Q: What does r2SCAN ΔSCF on r2SCAN+rVV10 geometries give for an O atom (in C5H7O2; bonded to C, and to Al of the surface; accepting an H bond from O; O-C 1.28 Å, O-surface Al 1.86 Å) of reacted acetylacetone (enol) (split into C5H7O2 (on Al) and H (on O)) on hydroxylated α-Al2O3(1-102), with 4.1 terminal OH and 4.1 bridging OH per nm² (coverage 0.82 per nm²) (remark: other products may be lower)?
A: The core-level O 1s binding energy (from the vacuum level of the adsorbate-free surface, calibrated to one measured line) is 536.94 eV, the core-level O 1s binding-energy shift (relative to the substrate's own line) is 1.12 eV, the initial-state part of the O 1s shift (relative to the substrate's own line) is 1.13 eV and the final-state (screening) part of the O 1s shift (relative to the substrate's own line) is -0.01 eV.

Task: estimate the ωB97M-V/SMD//B3LYP-D4 with no outer waters result for [Ti(C₂H₅O₇P₂)(OH)(H₂O)₃]- in aqueous media (octahedral, doublet, ligand bound by 2 phosphoryl O, protonated at alcohol O and phosphoryl O; ligand, in any protonation state: 1-hydroxyethane-1,1-diphosphonate).
Answer: lowest Wiberg bond order from Ti to the ligand's phosphoryl O 0.46, highest Wiberg bond order from Ti to the ligand's phosphoryl O 0.48, Wiberg bond order from Ti to hydroxide 0.90, lowest Wiberg bond order from Ti to water 0.26 and highest Wiberg bond order from Ti to water 0.30

Q: What does r2SCAN+rVV10 give for Al/Mo(110) (single adatom, 3% biaxial compression)?
A: The distance to the nearest Mo atom (at the easiest hop's saddle) is 2.54 Å, the height above the clean surface's outermost atom (at the easiest hop's saddle) is 2.08 Å, the Bader charge (at the easiest hop's saddle) is 0.62 e and the magnitude of its Hirshfeld spin moment (at the easiest hop's saddle) is 0.00 μB.

Task: estimate the HSE06 result for tungsten on the zirconium site in monoclinic ZrO₂ (P2₁/c) (charge 0, spin 1, about C1 symmetry, nucleus: W with 7 O at 2.02 to 2.20 Å, part of the defect and with the most spin) (remark: transition-metal guests' couplings missed their lab check; much of the isotropic part may be the PAW potential's error; the PAW potential made test molecules' isotropic parts too large; the orbital term is left out, and may be large; the isotropic part lacks core polarization; in a test radical the isotropic part was over 25% off the all-electron value).
Answer: isotropic ¹⁸³W hyperfine coupling a -177 MHz